Computed values

transition-state theory on r2SCAN+rVV10 run on hydroxylated monoclinic ZrO2(-111) slab with 4.5 bridging OH groups per square nanometre, bearing the O-H* + MoOF4 → O-MoOF3* + HF product, reaction MoOF3* + H2 → MoHF3(OH)*, 1.33 nm² cell, gas at 10 Pa (remark: not checked against measurements; includes a rearrangement of the surface; with estimated vibrations) finished: log10 of the prefactor of the reaction from the adsorbed state in s⁻¹ at 250 °C = 12.0, log10[k(250 °C)/s⁻¹] for the adsorbed precursor state reacting = -1.2
HSE06-D3(BJ)//r2SCAN+rVV10 run on amorphous Si3N4 with 4.3 NH2 and 4.3 NH per nm², carrying the product of Ru(PhEt)(Et-chd) → Ru(PhEt)* + Et-chd, reaction Ru(PhEt)* + H2 → RuH(PhEt·H)*, 1.16 nm² cell (remark: not checked against measurements; its edge-sharing tetrahedra may be unusually reactive; one patch of a glass that a learned potential made; the path runs on past a lower product; the precursor's own reaction is doubtful; the reference surface relaxed to a lower form; the slab has a lower form; the surface rearranged as it relaxed) finished: reaction energy from the separated reactants to the adsorbed products = -1.03 eV
r2SCAN+rVV10 run on Cl-terminated Si0.5Ge0.5(100)-(2×1) (one Cl per dimer atom), reaction Cl* + SiH3Cl → H* + SiH2Cl2, 1.22 nm² cell (remark: not checked against measurements; one random arrangement of the alloy) finished: reaction energy from the separated reactants to the adsorbed products = -0.15 eV, reaction energy from the separated reactants to the separated products = -0.11 eV, energy of desorption of the volatile product = 0.04 eV
transition-state theory on HSE06-D3(BJ)//r2SCAN+rVV10 run on hydroxylated SiO2(101) in the α-cristobalite phase with 4.9 single (Q³) silanol sites per nm², Mo(CO)6 adsorbed, 1.63 nm² cell (remark: not checked against measurements) finished: kB T² d ln k_des/dT for molecular desorption at 250 °C = 0.50 eV, 150 °C rate constant for desorption as the intact molecule, as log10(k/s⁻¹) = 10.7, 250 °C rate constant for desorption as the intact molecule, as log10(k/s⁻¹) = 11.9, 350 °C rate constant for desorption as the intact molecule, as log10(k/s⁻¹) = 12.6, 450 °C rate constant for desorption as the intact molecule, as log10(k/s⁻¹) = 13.1
transition-state theory on optB88-vdW//r2SCAN+rVV10 run on clean copper (111) surface, bis(cyclopentadienyl)dimethylhafnium adsorbed on a full inhibitor layer of aniline (bound by aniline → C6H6N* + ½ H2; 5.4 per nm²), less one molecule per cell,, 1.48 nm² cell, gas at 10 Pa (remark: not checked against measurements; with estimated vibrations) finished: log10(equilibrium coverage) of the molecularly adsorbed species at 250 °C, as a fraction of sites and with reactions neglected = -7.5
transition-state theory on ωB97M-V//r2SCAN+rVV10 run on a-HfO2 with a surface OH coverage of 6.7 per nm², HfCl4 adsorbed on a full inhibitor layer of methanethiol (bound by MeSH + OH* → CH3S* + H2O; 3.3 per nm²), less one molecule per cell,, 1.19 nm² cell, gas at 10 Pa (remark: not checked against measurements; one patch of a glass that a learned potential made; with estimated vibrations) finished: log10(equilibrium coverage) of the molecularly adsorbed species at 250 °C, as a fraction of sites and with reactions neglected = 0.0
optB88-vdW//r2SCAN+rVV10 run on TiN(111) with θ(O) = 1 at the next N sites and θ(H) = 1/3 on top of the O, reaction Ru(dmbd)(CO)3 → Ru(dmbd)(CO)2* + CO (Ru(dmbd)(CO)3 = tricarbonyl(2,3-dimethylbutadiene)ruthenium), 0.93 nm² cell (remark: not checked against measurements) finished: reaction energy from the separated reactants to the separated products = 1.63 eV
transition-state theory on rev-vdW-DF2//r2SCAN+rVV10 run on bare Ru(0001), reaction HfI4 → HfI3* + I* at a full inhibitor layer of bis(dimethylamino)dimethylsilane (bound by SiMe2(NMe2)2 → SiC6H17N2* + ½ H2; 1.9 per nm²), less one molecule per cell,, 1.57 nm² cell, gas at 10 Pa (remark: not checked against measurements; from a constrained structure, not a true saddle; no saddle was found; the product can fall back, so it assumes a further step that takes 1 s; with estimated vibrations) finished: log₁₀ of the net reaction rate per surface site (s⁻¹) at 150 °C, side reactions ignored = 2.1, log₁₀ of the net reaction rate per surface site (s⁻¹) at 250 °C, side reactions ignored = 1.8, log₁₀ of the net reaction rate per surface site (s⁻¹) at 350 °C, side reactions ignored = 1.6
rev-vdW-DF2//r2SCAN+rVV10 run on amorphous MoO3 with 4.1 OH per nm² (a model of molybdenum's native oxide), carrying the product of O-H* + MoF6 → O-MoF5* + HF, reaction MoF5* + H2 → MoHF4* + HF, 1.46 nm² cell (remark: not checked against measurements; one patch of a glass that a learned potential made; the precursor's own reaction is doubtful) finished: reaction energy from the separated reactants to the separated products = 1.22 eV
r2SCAN+rVV10 run on bare W(110), reaction CHO2* + H2 → HCOOH + H* at a full inhibitor layer of HCOOH (bound by HCOOH → CHO2* + ½ H2; 7.4 per nm²), 1.48 nm² cell (remark: this method missed its lab check on layers' densities and losses; a higher saddle may lie on the way) finished: activation barrier from the adsorbed state = 0.96 eV, transition-state energy relative to the separated reactants = 0.86 eV
transition-state theory on rev-vdW-DF2//r2SCAN+rVV10 run on Si(110):H with one Si–H bond per top-layer atom, reaction Si-H* + MoCl5 → Si-Cl* + MoHCl4, 1.25 nm² cell, gas at 10 Pa (remark: this method missed its lab check on sticking probabilities) finished: log₁₀ of the net reaction rate per surface site (s⁻¹) at 150 °C, side reactions ignored = -6.0, log₁₀ of the net reaction rate per surface site (s⁻¹) at 250 °C, side reactions ignored = -5.0, log₁₀ of the net reaction rate per surface site (s⁻¹) at 350 °C, side reactions ignored = -4.2, log₁₀ of the net reaction rate per surface site (s⁻¹) at 450 °C, side reactions ignored = -3.7
HSE06-D3(BJ)//r2SCAN+rVV10 run on amorphous Al2O3 with an OH density of 7.2 per nm², holding the product of O-H* + MoOF4 → O-MoOF3* + HF, H2 adsorbed, 1.11 nm² cell (remark: not checked against measurements; one patch of a glass that a learned potential made; the slab has a lower form) finished: adsorption energy for molecular (undissociated) adsorption, negative if favorable = -0.11 eV
transition-state theory on r2SCAN+rVV10 run on bare Mo(110), reaction CHO2* + H2 → HCOOH + H* at a full inhibitor layer of HCOOH (bound by HCOOH → CHO2* + ½ H2; 7.2 per nm²), 1.54 nm² cell, gas at 10 Pa (remark: this method missed its lab check on layers' densities and losses) finished: Arrhenius activation energy for desorption of the gaseous product at 250 °C = 1.20 eV, log10 of the product desorption prefactor in s⁻¹ (250 °C) = 17.0, log10 of the desorption rate constant of the gaseous product in s⁻¹ at 250 °C = 5.5
r2SCAN+rVV10 run on clean rhodium (111) surface, MoCl5 adsorbed on a full inhibitor layer of butanethiol (bound by BuSH → C4H9S* + ½ H2; 7.0 per nm²), 0.99 nm² cell (remark: not checked against measurements; r2SCAN+rVV10's magnetism here may be an artefact; the adsorbed precursor is ionized, so this holds only at about one per cell) finished: adsorption energy for molecular (undissociated) adsorption, negative if favorable = -1.13 eV
transition-state theory on rev-vdW-DF2//r2SCAN+rVV10 run on amorphous TiO2 with 4.1 OH per nm², carrying the product of O-H* + Ru(acac)3 → O-Ru(acac)2* + Hacac, reaction Ru(acac)2* + H2 → RuH(acac)* + Hacac, 1.46 nm² cell, gas at 10 Pa (remark: not checked against measurements; one patch of a glass that a learned potential made; the precursor's own reaction is doubtful; the saddle covers only part of the step) finished: log₁₀ of the net reaction rate per surface site (s⁻¹) at 150 °C, side reactions ignored = -14.4, log₁₀ of the net reaction rate per surface site (s⁻¹) at 250 °C, side reactions ignored = -11.0, log₁₀ of the net reaction rate per surface site (s⁻¹) at 350 °C, side reactions ignored = -8.7, log₁₀ of the net reaction rate per surface site (s⁻¹) at 450 °C, side reactions ignored = -7.0
transition-state theory on r2SCAN+rVV10 run on bare Co(0001), reaction Ru(tmm)(CO)3 → Ru(tmm)(CO)2* + CO* (Ru(tmm)(CO)3 = tricarbonyl(trimethylenemethane)ruthenium) at a full inhibitor layer of butanal (bound by butanal → C4H7O* + ½ H2; 6.1 per nm²), 1.47 nm² cell, gas at 10 Pa (remark: not checked against measurements; from a constrained structure, not a true saddle; the inhibitors move aside, over an unknown barrier; with estimated vibrations) finished: log10 of the prefactor of the reaction from the adsorbed state in s⁻¹ at 250 °C = 12.5, log10[k(250 °C)/s⁻¹] for the adsorbed precursor state reacting = -48.4
transition-state theory on rev-vdW-DF2//r2SCAN+rVV10 run on a-Ta2O5 (4.7 OH/nm²) bearing O-Ru(EtCp)* formed by O-H* + Ru(EtCp)(NC4H4) → O-Ru(EtCp)* + C4H4NH, H2 adsorbed, 1.27 nm² cell (remark: not checked against measurements; one patch of a glass that a learned potential made; the slab has a lower form) finished: 150 °C rate constant for desorption as the intact molecule, as log10(k/s⁻¹) = 12.9
r2SCAN+rVV10 run on bare TaN(100) (cubic, distorted), reaction Hf(NMe2)4 → C8H23HfN4* + H* (by C-H scission, with the H going to the surface's N; Hf(NMe2)4 = tetrakis(dimethylamido)hafnium), 1.54 nm² cell (remark: the ideal slab's distortion is peculiar to this cell) finished: dTS(H–N) of the bond formed in the reaction = 1.23 Å, C–H separation at the saddle point for the bond that breaks = 1.51 Å, lower bound on the magnitude of the imaginary vibrational frequency at the transition state = 1110 1/cm